DFT results

r2SCAN-D4//ωB97X-D3(BJ) run on the product complex of the gas-phase ligand exchange HfI4 + Si2H6 → HfHI3 + SiH3SiH2I, singlet (remark: not checked against measurements) finished: enthalpy relative to the separated reactants at 298 K = 79.3 kJ/mol
PW6B95-D3(BJ)//ωB97X-D3(BJ) run on gas-phase adduct of Al(C2H5)3 with N2H4 preceding protonolysis to Al(NH2NH)(C2H5)2 and C2H6, in the singlet electronic state (remark: not checked against measurements) finished: enthalpy relative to the separated reactants at 298 K = -105.0 kJ/mol
PBE0-D3(BJ)//ωB97X-D3(BJ) run on product complex (PC) for the ligand exchange Zn(CH3)2(g) + AlCl3(g) → Zn(CH3)Cl(g) + Al(CH3)Cl2(g), in the singlet electronic state (remark: not checked against measurements) finished: enthalpy relative to the separated reactants at 298 K = -131.4 kJ/mol
PW6B95-D3(BJ)//ωB97X-D3(BJ) run on reactant complex of the gas-phase protolysis Co(tmeda)Cl2 + N2H4 → Co(NH2NH)(tmeda)Cl + HCl, quartet; tmeda: tetramethylethylenediamine (remark: not checked against measurements) finished: enthalpy relative to the separated reactants at 298 K = -69.3 kJ/mol
ωB97M-V//ωB97X-D3(BJ) run on post-reaction complex in the gas-phase reaction of Si(CH3)3(OCH3) with Si(O)(OSiH3)3 to give Si(CH2)(CH3)2(OCH3) and Si(OH)(OSiH3)3, doublet; second reactant: a molecular model of a non-bridging oxygen, which is an Si-O radical; surface modeled: silica (remark: not checked against measurements) finished: enthalpy relative to the separated reactants at 298 K = -126.3 kJ/mol
ωB97M-V//ωB97X-D3(BJ) run on the reactant complex of the gas-phase oxidative addition CuI + SiH2Cl2 → Cu(SiH2Cl)ClI, singlet (remark: not checked against measurements) finished: enthalpy relative to the separated reactants at 298 K = -71.8 kJ/mol
PW6B95-D3(BJ)//ωB97X-D3(BJ) run on product complex for the gas-phase abstraction reaction PtCl2(CO)2 + H → PtCl(CO)2 + HCl, doublet state (remark: not checked against measurements; strong spin-orbit coupling is left out) finished: enthalpy relative to the separated reactants at 298 K = -123.6 kJ/mol
PBE0-D3(BJ)//ωB97X-D3(BJ) run on CuI···SiH2 reactant complex on the gas-phase insertion pathway to Cu(SiH2I), in the singlet electronic state (remark: not checked against measurements) finished: enthalpy relative to the separated reactants at 298 K = -182.5 kJ/mol
PBE0-D3(BJ)//ωB97X-D3(BJ) run on product complex of the gas-phase reaction Al(CH3)3 + Si(OH)3(Si(OH)3) → Al(Si(OH)3)(CH3)2 + Si(OH)3(CH3), singlet; second reactant: a molecular model of an oxygen vacancy, which is an Si-Si bond; surface modeled: silica (remark: not checked against measurements) finished: enthalpy relative to the separated reactants at 298 K = -145.7 kJ/mol
PW6B95-D3(BJ)//ωB97X-D3(BJ) run on product complex of the gas-phase oxygen transfer MoCl4 + N2O → MoOCl4 + N2, total spin 1 (remark: not checked against measurements) finished: enthalpy relative to the separated reactants at 298 K = -151.3 kJ/mol
r2SCAN-D4//ωB97X-D3(BJ) run on product complex (PC) for the ligand exchange MoCl5(g) + Al(CH3)3(g) → Mo(CH3)Cl4(g) + Al(CH3)2Cl(g), doublet state (remark: not checked against measurements) finished: enthalpy relative to the separated reactants at 298 K = -151.7 kJ/mol
PBE0-D3(BJ)//ωB97X-D3(BJ) run on reactant complex of the gas-phase ligand exchange Mo(CH2CHCH2)Cp(CO)2 + Zn(C2H5)2 → Mo(C2H5)Cp(CO)2 + Zn(CH2CHCH2)(C2H5), in the singlet electronic state (remark: not checked against measurements) finished: enthalpy relative to the separated reactants at 298 K = 25.7 kJ/mol